First-principles data

formula  symmetry  case  theory  result  experiment
GaAlAsSb  P3m1  (11-20) surface, 8.5 Å film  DFT-PBE  calculated E_gap 1.16 eV  -
Fe₂PtNi(110) slab  Pmmm  6.3 Å film  DFT-PBE  net spin moment 1.71 μB per atom  -
ReO3-type tungstic oxide  -  -  DFT-PBE  calculated largest energy gap near the Fermi level 0.623 eV; calculated HOMO-LUMO energy gap ΔE_HL 0.623 eV  WO3 (phase not stated): band gap 2.8 eV (orthorhombic)
Li₂PbHfSe₄  Pmm2  Bi_Pb, 1 in 4  LAK  calculated largest energy gap near the Fermi level 0.921 eV; calculated HOMO-LUMO energy gap ΔE_HL 0.000 eV  -